MS2 gives CaCAs2 in R-3m, rhombohedral a formation energy of 0.3 eV/atom.

AM05 predicts that In4Pd4BiSb3 in P-43m has a formation energy of -0.4 eV/atom.

DFT (r2SCAN) predicts that PdNiSi2 in Pmc21 has a formation energy of -0.5 eV/atom.

hybrid DFT (HSE06) predicts that Li2TeF6 in P-31m, trigonal has a formation energy of -2.5 eV/atom.

RPA@r2SCAN gives Li2BeSi in F-43m, cubic a formation energy of -0.2 eV/atom.

OFR2 predicts that Ba2Mg3In in R-3m, rhombohedral has a formation energy of -0.2 eV/atom.

DFT (PBEsol) predicts that ordered ZrSe0.25S0.75 in I4mm, tetragonal has a formation energy of -1.5 eV/atom.

r2SCAN+D3(BJ)-ATM gives Zn2SnGe2O8 in C2/m, monoclinic (remark: doubtful: it includes the strain energy of another functional's geometry) a formation energy of -1.7 eV/atom.